First-principles data

## chlorine-containing Σ = 3 (111)[1-10] symmetrical tilt (coherent twin) boundary in face-centred cubic Cu, occupying Cu lattice sites, 1.51 solutes per nm²
LAK + Landauer transport results
remark: the same calculation in r2SCAN missed its lab check on pure metals' clean boundaries; the solute hardly binds there; the solute's site lies off the boundary plane; may not be converged
ΔγGB (specific resistance change from the clean GB): 0.236 fΩ m²
RA: 0.262 fΩ m²
mean electron reflection probability: 22.6 %
Landauer conductance divided by cross-sectional area: 0.8631 ×10¹⁵ S/m²

## Si-doped Σ7 (321)[-111] symmetric tilt grain boundary of bcc Mo, occupying Mo lattice sites, 2.69 solutes per nm²
LAK + Landauer transport results
remark: the same calculation in r2SCAN missed its lab check on pure metals' clean boundaries; the solute changed the boundary's structure; may not be converged
ΔγGB (specific resistance change from the clean GB): 0.378 fΩ m²
RA: 1.18 fΩ m²
mean electron reflection probability: 57.5 %
Landauer conductance divided by cross-sectional area: 0.4871 ×10¹⁵ S/m²

## Co-doped (11-22)[1-100] symmetric tilt grain boundary in hcp Ru, occupying Ru lattice sites, 4.23 solutes per nm²
LDA + Landauer transport results
remark: the same calculation in r2SCAN missed its lab check on pure metals' clean boundaries; the functionals differ widely on the added resistance; what a magnetic solute adds depends strongly on the functional; the functionals differ on the solute's moment; may not be converged; its magnetic state is unsure
ΔγGB (specific resistance change from the clean GB): 0.049 fΩ m²
RA: 0.439 fΩ m²
mean electron reflection probability: 42.4 %
Landauer conductance divided by cross-sectional area: 0.9660 ×10¹⁵ S/m²